First-principles data

1. CoTi$_2$Si$_2$ (P4/mbm, no. 127): HSE06 density of electronic states g(E) within roughly 0.2 eV on either side of the Fermi level 0.295 states/eV per atom